r²SCAN ΔSCF run on 2H-WSe2 [P63/mmc, #194], oxygen–hydrogen defect pair (O_Se–H_i), 2H polytype, at the measured lattice, charge -1, atom: W with 1 O at 2.21 Å and 5 Se at 2.52 to 2.57 Å, 2.2 Å from the defect (remark: such values missed their lab check, which had only other elements) finished: E_B(W 4f) − E_B(W 4f, perfect crystal) = -0.36 eV, W 4f BE shift due to initial-state effects, relative to the perfect lattice = -0.26 eV, final-state relaxation contribution to the W 4f BE shift from the perfect-lattice value = -0.10 eV